DFT results

formula, space group, case, functional, result
orthorhombic CoLiP3O9, No. 19, element: Li, r²SCAN+U, "mean binding energy of the Li 5.07 eV per atom; mean voltage for removing all the Li 5.07 V; swelling with the Li, against the emptied crystal 3.1 %; energy above rivals with all the Li removed 9 meV per atom; mean voltage of taking out all its Li 5.07 V"
monoclinic Li2VPO4F2, No. 5, element: Li, r2SCAN, "mean binding energy of the Li 4.04 eV per atom; mean voltage for removing all the Li 4.04 V; swelling with the Li, against the emptied crystal 11.2 %; energy above rivals with all the Li removed 82 meV per atom; specific energy as a cathode for Li 1095 Wh/kg"
orthorhombic lithium manganese arsenate (LiMnAsO4), No. 63, element: Li, r²SCAN+U, "mean binding energy of the Li 3.54 eV per atom; mean voltage for removing all the Li 3.54 V; swelling with the Li, against the emptied crystal 11.4 %; energy above rivals with all the Li removed 4 meV per atom; mean voltage of taking out all its Li 3.54 V"